DFT results

1. strontium aluminum ruthenium oxide (Sr$_2$AlRuO$_6$) (Fm$\bar{3}$m, no. 225), temp. 300 K: r²SCAN phonon frequency at which cumulative κ$_{lat}$ reaches 50% of the total 125 1/cm, phonon frequency at which cumulative κ$_{lat}$ reaches 90% of the total 357 1/cm
2. magnesium cobalt oxide (Mg$_2$Co$_3$O$_8$) (P$\bar{1}$, no. 2), temp. 300 K: r²SCAN+U phonon frequency at which cumulative κ$_{lat}$ reaches 50% of the total 105 1/cm, phonon frequency at which cumulative κ$_{lat}$ reaches 90% of the total 216 1/cm
3. Sr$_4$SeS$_3$ (P4/mmm, no. 123), temp. 300 K: r²SCAN+rVV10 phonon frequency at which cumulative κ$_{lat}$ reaches 50% of the total 60 1/cm, phonon frequency at which cumulative κ$_{lat}$ reaches 90% of the total 129 1/cm
4. Mg$_2$MnSbO$_6$ (P1, no. 1), temp. 300 K: r²SCAN+U phonon frequency at which cumulative κ$_{lat}$ reaches 50% of the total 83 1/cm, phonon frequency at which cumulative κ$_{lat}$ reaches 90% of the total 200 1/cm
5. barium lutetium oxide (Ba$_3$Lu$_4$O$_9$) (R3, no. 146), temp. 300 K: r²SCAN phonon frequency at which cumulative κ$_{lat}$ reaches 50% of the total 49 1/cm, phonon frequency at which cumulative κ$_{lat}$ reaches 90% of the total 236 1/cm
6. silver copper platinum oxide (AgCuPtO$_4$) (C2/m, no. 12), temp. 300 K: r²SCAN phonon frequency at which cumulative κ$_{lat}$ reaches 50% of the total 54 1/cm, phonon frequency at which cumulative κ$_{lat}$ reaches 90% of the total 201 1/cm
7. Lu4Zr3O12 (P1), at 300 K: r²SCAN phonon frequency at which cumulative κ$_{lat}$ reaches 50% of the total 46 1/cm, phonon frequency at which cumulative κ$_{lat}$ reaches 90% of the total 129 1/cm
8. Nb$_3$SeBr$_7$ (P3m1, no. 156), temp. 300 K: r²SCAN+rVV10 phonon frequency at which cumulative κ$_{lat}$ reaches 50% of the total 37 1/cm, phonon frequency at which cumulative κ$_{lat}$ reaches 90% of the total 76 1/cm
9. Y$_3$O$_4$Br (Cmcm, no. 63), temp. 300 K: r²SCAN phonon frequency at which cumulative κ$_{lat}$ reaches 50% of the total 89 1/cm, phonon frequency at which cumulative κ$_{lat}$ reaches 90% of the total 255 1/cm
10. MgIn$_2$GeN$_4$ (I$\bar{4}$2m, no. 121), temp. 600 K: r²SCAN phonon frequency at which cumulative κ$_{lat}$ reaches 50% of the total 80 1/cm, phonon frequency at which cumulative κ$_{lat}$ reaches 90% of the total 146 1/cm
11. orthorhombic FeAlO$_3$, temp. 600 K: r²SCAN+U phonon frequency at which cumulative κ$_{lat}$ reaches 50% of the total 82 1/cm, phonon frequency at which cumulative κ$_{lat}$ reaches 90% of the total 221 1/cm
12. In$_4$AsP$_3$ (Amm2, no. 38), temp. 600 K: r²SCAN+rVV10 phonon frequency at which cumulative κ$_{lat}$ reaches 50% of the total 40 1/cm, phonon frequency at which cumulative κ$_{lat}$ reaches 90% of the total 87 1/cm
13. orthorhombic GeS$_2$, temp. 300 K: r²SCAN+rVV10 phonon frequency at which cumulative κ$_{lat}$ reaches 50% of the total 32 1/cm, phonon frequency at which cumulative κ$_{lat}$ reaches 90% of the total 192 1/cm
14. Ca$_3$Si$_9$B$_{36}$C (R3m, no. 160), temp. 300 K: r²SCAN phonon frequency at which cumulative κ$_{lat}$ reaches 50% of the total 104 1/cm, phonon frequency at which cumulative κ$_{lat}$ reaches 90% of the total 239 1/cm
15. LiHo$_3$Ge$_2$O$_8$F$_2$ (C2/c, no. 15), temp. 600 K: r²SCAN phonon frequency at which cumulative κ$_{lat}$ reaches 50% of the total 48 1/cm, phonon frequency at which cumulative κ$_{lat}$ reaches 90% of the total 183 1/cm
16. manganese titanium oxide (Mn$_2$TiO$_6$) (P$\bar{3}$1m, no. 162), temp. 300 K: r²SCAN+U phonon frequency at which cumulative κ$_{lat}$ reaches 50% of the total 117 1/cm, phonon frequency at which cumulative κ$_{lat}$ reaches 90% of the total 302 1/cm
17. manganese cobalt boride (Mn$_2$Co$_{21}$B$_6$) (Fm$\bar{3}$m, no. 225), temp. 600 K: r²SCAN phonon frequency at which cumulative κ$_{lat}$ reaches 50% of the total 72 1/cm, phonon frequency at which cumulative κ$_{lat}$ reaches 90% of the total 166 1/cm
18. calcium bismuth oxide (CaBi$_2$O$_6$) (P$\bar{3}$1m, no. 162), temp. 600 K: r²SCAN phonon frequency at which cumulative κ$_{lat}$ reaches 50% of the total 65 1/cm, phonon frequency at which cumulative κ$_{lat}$ reaches 90% of the total 197 1/cm
19. Cd2Ta2O7 (Fd-3m), at 300 K: r²SCAN phonon frequency at which cumulative κ$_{lat}$ reaches 50% of the total 101 1/cm, phonon frequency at which cumulative κ$_{lat}$ reaches 90% of the total 347 1/cm
20. silver tantalum oxide (AgTa$_3$O$_8$) (Ibam, no. 72), temp. 600 K: r²SCAN phonon frequency at which cumulative κ$_{lat}$ reaches 50% of the total 127 1/cm, phonon frequency at which cumulative κ$_{lat}$ reaches 90% of the total 704 1/cm
21. BaGeB$_2$Se$_6$ (P1, no. 1), temp. 600 K: r²SCAN phonon frequency at which cumulative κ$_{lat}$ reaches 50% of the total 33 1/cm, phonon frequency at which cumulative κ$_{lat}$ reaches 90% of the total 111 1/cm
22. tin iridium sulfide (Sn$_3$IrS$_8$) (C2/m, no. 12), temp. 600 K: r²SCAN+rVV10 phonon frequency at which cumulative κ$_{lat}$ reaches 50% of the total 49 1/cm, phonon frequency at which cumulative κ$_{lat}$ reaches 90% of the total 109 1/cm
23. cotunnite-type ThS$_2$, temp. 600 K: r²SCAN phonon frequency at which cumulative κ$_{lat}$ reaches 50% of the total 42 1/cm, phonon frequency at which cumulative κ$_{lat}$ reaches 90% of the total 196 1/cm
24. Sr$_4$BiAsO (I4mm, no. 107), temp. 300 K: r²SCAN+rVV10 phonon frequency at which cumulative κ$_{lat}$ reaches 50% of the total 39 1/cm, phonon frequency at which cumulative κ$_{lat}$ reaches 90% of the total 203 1/cm
25. ZnIn2CrO6 (P1), at 300 K: r²SCAN+U phonon frequency at which cumulative κ$_{lat}$ reaches 50% of the total 54 1/cm, phonon frequency at which cumulative κ$_{lat}$ reaches 90% of the total 142 1/cm
26. Co2Pt2O7 (Fd-3m), at 300 K: r²SCAN+U phonon frequency at which cumulative κ$_{lat}$ reaches 50% of the total 73 1/cm, phonon frequency at which cumulative κ$_{lat}$ reaches 90% of the total 193 1/cm
27. Rb$_2$Li$_2$GeO$_4$ (P$\bar{1}$, no. 2), temp. 300 K: r²SCAN phonon frequency at which cumulative κ$_{lat}$ reaches 50% of the total 42 1/cm, phonon frequency at which cumulative κ$_{lat}$ reaches 90% of the total 216 1/cm
28. B1 ScN, temp. 600 K: r²SCAN phonon frequency at which cumulative κ$_{lat}$ reaches 50% of the total 187 1/cm, phonon frequency at which cumulative κ$_{lat}$ reaches 90% of the total 397 1/cm
29. cobalt manganese oxide (Co$_2$Mn$_3$O$_8$) (Pmn2$_1$, no. 31), temp. 300 K: r²SCAN+U phonon frequency at which cumulative κ$_{lat}$ reaches 50% of the total 84 1/cm, phonon frequency at which cumulative κ$_{lat}$ reaches 90% of the total 154 1/cm
30. CaCu$_3$Ga$_2$Ta$_2$O$_{12}$ (Pn$\bar{3}$, no. 201), temp. 300 K: r²SCAN phonon frequency at which cumulative κ$_{lat}$ reaches 50% of the total 63 1/cm, phonon frequency at which cumulative κ$_{lat}$ reaches 90% of the total 155 1/cm
31. CaPt3O6 (Cmmm), at 300 K: r²SCAN phonon frequency at which cumulative κ$_{lat}$ reaches 50% of the total 74 1/cm, phonon frequency at which cumulative κ$_{lat}$ reaches 90% of the total 168 1/cm
32. YBi2FeO6 (R3), at 300 K: r²SCAN+U phonon frequency at which cumulative κ$_{lat}$ reaches 50% of the total 44 1/cm, phonon frequency at which cumulative κ$_{lat}$ reaches 90% of the total 184 1/cm